* gaseous In(acac)3, acac: acetylacetonato: PBE0-D3(BJ) electric dipole moment 0.10 D, HOMO energy level -6.55 eV, calculated HOMO/LUMO gap, ΔEH-L 5.39 eV, E_ZPE 887.1 kJ mol⁻¹, S° at T = 298 K 735 J/(mol K), harmonic vibrational frequency of the most intense IR band 1652 cm^-1
* gaseous GeCl(NH2)3: PBE0-D3(BJ) electric dipole moment 0.39 D, HOMO energy level -7.79 eV, calculated HOMO/LUMO gap, ΔEH-L 7.18 eV, E_ZPE 209.4 kJ mol⁻¹, S° at T = 298 K 374 J/(mol K), harmonic vibrational frequency of the most intense IR band 583 cm^-1
* Nb + Ir system (two neutral atoms in free space), lowest electronic state located, positive if the negative end points away from Ir: scalar-relativistic r2SCAN dipole moment at a separation of 1.4 Å -0.73 D, dipole moment at a separation of 1.5 Å -0.78 D, dipole moment at a separation of 1.6 Å -0.86 D, dipole moment at a separation of 1.8 Å -1.23 D, dipole moment at a separation of 2 Å -1.89 D
* gaseous Co(OSi(NH2)3)(CO)2: ωB97X-D3(BJ) (remark: a ground state's spin is unsure) dipole moment μ 2.31 D
* gaseous AsCl2(OtBu), name: (tert-butoxy)dichloroarsine: ωB97M-V without VV10//ωB97X-D3(BJ) μ 2.10 D
* gaseous AlMe(NH2), name: amido(methyl)aluminium: ωB97M-V without VV10//ωB97X-D3(BJ) μ 0.58 D
* H + K system (two neutral atoms in free space), lowest electronic state located, positive if the negative end points away from K: scalar-relativistic r2SCAN dipole moment at a separation of 0.05 Å 0.44 D, dipole moment at a separation of 0.07 Å 0.70 D, dipole moment at a separation of 0.1 Å 0.91 D, dipole moment at a separation of 0.125 Å 0.86 D, dipole moment at a separation of 0.15 Å 0.68 D, dipole moment at a separation of 0.2 Å -0.14 D
* gaseous Mg(SH)2: PBE0-D3(BJ) electric dipole moment 0.77 D, HOMO energy level -7.31 eV, calculated HOMO/LUMO gap, ΔEH-L 5.76 eV, E_ZPE 45.4 kJ mol⁻¹, S° at T = 298 K 321 J/(mol K), harmonic vibrational frequency of the most intense IR band 569 cm^-1
* gaseous PtBr3: PBE0-D3(BJ) electric dipole moment 0.17 D, HOMO energy level -7.67 eV, calculated HOMO/LUMO gap, ΔEH-L 2.30 eV, E_ZPE 5.8 kJ mol⁻¹, S° at T = 298 K 382 J/(mol K), harmonic vibrational frequency of the most intense IR band 288 cm^-1
* gaseous ZrCl3(NEtMe): PBE0-D3(BJ) electric dipole moment 3.89 D, HOMO energy level -7.41 eV, calculated HOMO/LUMO gap, ΔEH-L 5.48 eV, E_ZPE 298.7 kJ mol⁻¹, S° at T = 298 K 475 J/(mol K), harmonic vibrational frequency of the most intense IR band 411 cm^-1
* gaseous SnMe3(Me-amd), Me-amd: N,N'-dimethylacetamidinato: PBE0-D3(BJ) electric dipole moment 1.75 D, HOMO energy level -5.77 eV, calculated HOMO/LUMO gap, ΔEH-L 5.43 eV, E_ZPE 626.6 kJ mol⁻¹, S° at T = 298 K 548 J/(mol K), harmonic vibrational frequency of the most intense IR band 1677 cm^-1
* gaseous ZnHMe: PBE0-D3(BJ) electric dipole moment 0.49 D, HOMO energy level -7.56 eV, calculated HOMO/LUMO gap, ΔEH-L 7.21 eV, E_ZPE 108.8 kJ mol⁻¹, S° at T = 298 K 253 J/(mol K), harmonic vibrational frequency of the most intense IR band 1940 cm^-1
* gaseous Ir(CO)4: PBE0-D3(BJ) electric dipole moment 0.01 D, HOMO energy level -5.67 eV, calculated HOMO/LUMO gap, ΔEH-L 2.00 eV, E_ZPE 86.8 kJ mol⁻¹, S° at T = 298 K 410 J/(mol K), harmonic vibrational frequency of the most intense IR band 2102 cm^-1
* gaseous Bi(NMe2): PBE0-D3(BJ) (remark: a ground state's spin is unsure) electric dipole moment 0.36 D, HOMO energy level -4.98 eV, calculated HOMO/LUMO gap, ΔEH-L 2.52 eV, E_ZPE 211.6 kJ mol⁻¹, S° at T = 298 K 347 J/(mol K), harmonic vibrational frequency of the most intense IR band 2959 cm^-1
* gaseous BCl2(dmae), name: dichloro(2-dimethylaminoethoxy)borane: ωB97M-V without VV10//ωB97X-D3(BJ) μ 6.96 D
* gaseous Cr(vtms)(CO)5, vtms: vinyltrimethylsilane: PBE0-D3(BJ) electric dipole moment 3.27 D, HOMO energy level -6.72 eV, calculated HOMO/LUMO gap, ΔEH-L 5.46 eV, E_ZPE 524.5 kJ mol⁻¹, S° at T = 298 K 631 J/(mol K), harmonic vibrational frequency of the most intense IR band 2074 cm^-1
* an isolated pair of neutral Sc and Pb atoms, lowest electronic state found, positive if the Pb end is positive: scalar-relativistic r2SCAN dipole moment at a separation of 1.3 Å -6.97 D, dipole moment at a separation of 1.4 Å -6.86 D, dipole moment at a separation of 1.5 Å -2.94 D, dipole moment at a separation of 1.6 Å -2.70 D, dipole moment at a separation of 1.8 Å -2.21 D, dipole moment at a separation of 2 Å -2.89 D
* Ca + Cd system (two neutral atoms in free space), lowest electronic state located, positive if the negative end points away from Cd: scalar-relativistic r2SCAN dipole moment at a separation of 1.2 Å -6.30 D, dipole moment at a separation of 1.3 Å -6.77 D, dipole moment at a separation of 1.4 Å -7.07 D, dipole moment at a separation of 1.5 Å -7.24 D, dipole moment at a separation of 1.6 Å -7.36 D, dipole moment at a separation of 1.8 Å -1.78 D
* gaseous InMe2Ph: PBE0-D3(BJ) electric dipole moment 0.22 D, HOMO energy level -7.05 eV, calculated HOMO/LUMO gap, ΔEH-L 5.83 eV, E_ZPE 421.5 kJ mol⁻¹, S° at T = 298 K 451 J/(mol K), harmonic vibrational frequency of the most intense IR band 728 cm^-1
* Be + Ca system (two neutral atoms in free space), lowest electronic state located, positive if the negative end points away from Ca: scalar-relativistic r2SCAN dipole moment at a separation of 0.07 Å 2.11 D, dipole moment at a separation of 0.1 Å 2.07 D, dipole moment at a separation of 0.125 Å 2.03 D, dipole moment at a separation of 0.15 Å 1.44 D, dipole moment at a separation of 0.2 Å 1.21 D, dipole moment at a separation of 0.25 Å 1.07 D
* O + S system (two neutral atoms in free space), lowest electronic state located, positive if the negative end points away from S: scalar-relativistic r2SCAN dipole moment at a separation of 0.35 Å -4.47 D, dipole moment at a separation of 0.4 Å -4.43 D, dipole moment at a separation of 0.45 Å -4.43 D, dipole moment at a separation of 0.5 Å -4.47 D, dipole moment at a separation of 0.6 Å -3.08 D, dipole moment at a separation of 0.7 Å -1.62 D
* gaseous Zr(NHMe)4, name: tetrakis(methylamido)zirconium: ωB97M-V without VV10//ωB97X-D3(BJ) μ 0.50 D
* gaseous Sb(NMe2)2, name: bis(dimethylamido)antimony: ωB97M-V without VV10//ωB97X-D3(BJ) μ 0.20 D
* gaseous Mn(C5H5)(CO)3, from the crystal with space group P21/c, 4 formula units per primitive cell: rev-vdW-DF2 dipole moment μ 4.35 D, ⟨Mn–C⟩ 2.008 Å
* gaseous IrH2(SiHCl2)(CO)3: ωB97X-D3(BJ) dipole moment μ 4.13 D
* gaseous BF(NH2)2, name: diaminofluoroborane: ωB97M-V without VV10//ωB97X-D3(BJ) μ 2.30 D
* gaseous TiHCl3: PBE0-D3(BJ) electric dipole moment 0.17 D, HOMO energy level -9.65 eV, calculated HOMO/LUMO gap, ΔEH-L 6.21 eV, E_ZPE 27.7 kJ mol⁻¹, S° at T = 298 K 336 J/(mol K), harmonic vibrational frequency of the most intense IR band 573 cm^-1
* gaseous Ir(chd)I, chd: 1,3-cyclohexadiene: ωB97X-D3(BJ) dipole moment μ 4.59 D
* gaseous Nb(C2H5)Br4: ωB97X-D3(BJ) dipole moment μ 1.80 D
* gaseous BCl2(OMe): PBE0-D3(BJ) electric dipole moment 2.35 D, HOMO energy level -8.94 eV, calculated HOMO/LUMO gap, ΔEH-L 8.55 eV, E_ZPE 130.4 kJ mol⁻¹, S° at T = 298 K 334 J/(mol K), harmonic vibrational frequency of the most intense IR band 1384 cm^-1
* gaseous GeH(NH2)2, name: diamidohydridogermanium: ωB97M-V without VV10//ωB97X-D3(BJ) μ 1.66 D
* Ni + Sb system (two neutral atoms in free space), lowest electronic state located, positive if the negative end points away from Sb: scalar-relativistic r2SCAN dipole moment at a separation of 0.7 Å -0.70 D, dipole moment at a separation of 0.8 Å -1.43 D, dipole moment at a separation of 0.9 Å -1.14 D, dipole moment at a separation of 1 Å -1.10 D, dipole moment at a separation of 1.1 Å -1.21 D, dipole moment at a separation of 1.2 Å 0.85 D